Ag3Zn in Pmmn, #59 was studied in r²SCAN, where its 450 nm reflectance equals 80 %, its 550 nm reflectance equals 93 %, its 633 nm reflectance equals 93 % and its 650 nm reflectance equals 93 %. Within r²SCAN, Mg4CuAg3 in P4/mmm, #123 is found to have a 450 nm reflectance of 82 %, a 550 nm reflectance of 80 %, a 633 nm reflectance of 69 % and a 650 nm reflectance of 68 %. Within r²SCAN, YNi2Al3 in Cmcm, #63 is found to have a 450 nm reflectance of 47 %, a 550 nm reflectance of 45 %, a 633 nm reflectance of 47 % and a 650 nm reflectance of 47 %. Within r²SCAN, HoAl3 in R-3m, #166 is found to have a 450 nm reflectance of 63 %, a 550 nm reflectance of 60 %, a 633 nm reflectance of 58 % and a 650 nm reflectance of 58 %. ordered SrMg1.5Zn0.5 in R-3m, #166 was studied in r²SCAN, where its 450 nm reflectance equals 55 %, its 550 nm reflectance equals 75 %, its 633 nm reflectance equals 80 % and its 650 nm reflectance equals 80 %. Sc2Hf3NbN6 in C2/m was studied in r²SCAN, where its 450 nm reflectance equals 58 %, its 550 nm reflectance equals 78 %, its 633 nm reflectance equals 82 % and its 650 nm reflectance equals 83 %. Within r²SCAN, Ti2ReOs in Fm-3m is found to have a 450 nm reflectance of 50 %, a 550 nm reflectance of 53 %, a 633 nm reflectance of 54 % and a 650 nm reflectance of 53 %. Sr3NiIn3Ge2 in P-62m, #189 was studied in r²SCAN, where its 450 nm reflectance equals 49 %, its 550 nm reflectance equals 55 %, its 633 nm reflectance equals 59 % and its 650 nm reflectance equals 59 %. SrAu8Bi3 in R3m was studied in r²SCAN, where its 450 nm reflectance equals 58 %, its 550 nm reflectance equals 57 %, its 633 nm reflectance equals 62 % and its 650 nm reflectance equals 63 %. Within r²SCAN+rVV10, La4YBi5 in I4/m is found to have a 450 nm reflectance of 40 %, a 550 nm reflectance of 39 %, a 633 nm reflectance of 38 % and a 650 nm reflectance of 38 %. ordered La3Sn0.5Ge0.5 in P4/mmm, #123 was studied in r²SCAN, where its 450 nm reflectance equals 53 %, its 550 nm reflectance equals 61 %, its 633 nm reflectance equals 61 % and its 650 nm reflectance equals 60 %. Within r²SCAN, Nb2FeB2 in Immm, #71 is found to have a 450 nm reflectance of 47 %, a 550 nm reflectance of 49 %, a 633 nm reflectance of 52 % and a 650 nm reflectance of 52 %. Sc6Ni5Pd in Cmmm, #65 was studied in r²SCAN, where its 450 nm reflectance equals 36 %, its 550 nm reflectance equals 33 %, its 633 nm reflectance equals 41 % and its 650 nm reflectance equals 44 %. Within r²SCAN, BaNiGa6 in P4/mmm is found to have a 450 nm reflectance of 57 %, a 550 nm reflectance of 50 %, a 633 nm reflectance of 53 % and a 650 nm reflectance of 53 %. Sc8RuIr2 in C2/m, #12 was studied in r²SCAN, where its 450 nm reflectance equals 45 %, its 550 nm reflectance equals 48 %, its 633 nm reflectance equals 49 % and its 650 nm reflectance equals 49 %. Within r²SCAN+rVV10, HgSnAs2 in I-42d, #122 is found to have a 450 nm reflectance of 37 %, a 550 nm reflectance of 36 %, a 633 nm reflectance of 40 % and a 650 nm reflectance of 42 %. BaMgGaAl2 in Imm2, #44 was studied in r²SCAN, where its 450 nm reflectance equals 58 %, its 550 nm reflectance equals 54 %, its 633 nm reflectance equals 55 % and its 650 nm reflectance equals 55 %. MgFe3Rh4 in Pmmm, #47 was studied in r²SCAN, where its 450 nm reflectance equals 61 %, its 550 nm reflectance equals 60 %, its 633 nm reflectance equals 59 % and its 650 nm reflectance equals 58 %. Rh2CuB in Cmcm, #63 was studied in r²SCAN, where its 450 nm reflectance equals 55 %, its 550 nm reflectance equals 57 %, its 633 nm reflectance equals 54 % and its 650 nm reflectance equals 53 %. Within r²SCAN, Hf6RhSb2 in P-62m, #189 is found to have a 450 nm reflectance of 49 %, a 550 nm reflectance of 51 %, a 633 nm reflectance of 57 % and a 650 nm reflectance of 58 %. Within r²SCAN, Ti2TaAlC2 in P63/mmc, #194 is found to have a 450 nm reflectance of 48 %, a 550 nm reflectance of 48 %, a 633 nm reflectance of 51 % and a 650 nm reflectance of 53 %. Within r²SCAN, Ir5Ga6 in Immm is found to have a 450 nm reflectance of 42 %, a 550 nm reflectance of 57 %, a 633 nm reflectance of 56 % and a 650 nm reflectance of 56 %. Within r²SCAN, Mg8Zr in I4/mmm, #139 is found to have a 450 nm reflectance of 78 %, a 550 nm reflectance of 75 %, a 633 nm reflectance of 72 % and a 650 nm reflectance of 71 %. La2Pt3Si5 in Ibam, #72 was studied in r²SCAN, where its 450 nm reflectance equals 46 %, its 550 nm reflectance equals 47 %, its 633 nm reflectance equals 47 % and its 650 nm reflectance equals 47 %.